Computed values

homogeneous gas-phase protolytic reaction between Ta(OH)₂I₃ and H₂O producing Ta(OH)₃I₂ and HI by ωB97X-D3(BJ) => S(TS) − ΣS(isolated starting reactants) at 298 K and 1 bar for step 2 of 2 on the singlet path -144.3 J/(mol K), ZPE contribution to ΔH‡ referenced to infinitely separated reactants (singlet channel, step 2 of 2) -8.8 kJ/mol
gas-phase protolysis Pt(CH3)2(cod) + PH3 → Pt(CH3)(PH2)(cod) + CH4, cod: 1,5-cyclooctadiene by ωB97X-D3(BJ) => S(TS) − ΣS(isolated starting reactants) at 298 K and 1 bar for step 1 of 2 on the singlet path -167.9 J/(mol K), ZPE contribution to ΔH‡ referenced to infinitely separated reactants (singlet channel, step 1 of 2) 7.4 kJ/mol
homogeneous gas reaction in which RhF₆ and Ga(CH₃)₃ swap ligands to yield Rh(CH₃)F₅ and Ga(CH₃)₂F by ωB97X-D3(BJ) => transition-state entropy at 298 K and 1 bar (relative to the separated reactants, quartet path, step 1 of 2) -142.6 J/(mol K), zero-point contribution to the transition-state enthalpy (relative to the separated reactants, quartet path, step 1 of 2) -2.0 kJ/mol
homogeneous gas reaction in which NbI₅ and TiCl₄ swap ligands to yield NbClI₄ and TiCl₃I by ωB97X-D3(BJ) => S(TS) − ΣS(isolated starting reactants) at 298 K and 1 bar for step 1 of 2 on the singlet path -170.6 J/(mol K), ZPE contribution to ΔH‡ referenced to infinitely separated reactants (singlet channel, step 1 of 2) 1.3 kJ/mol